Computed values

Crystal & Symmetry & Case & Method & Lattice parameter along the a axis [Å] & b [Å] & Lattice parameter c [Å] & Relative change in volume per atom [%] \\
\hline
Cu3PSe4 & Pmn21 & B substituting for Cu (site 2 of 2), 8.33% B & r²SCAN & 7.852 & 6.653 & 6.331 & 1.184 \\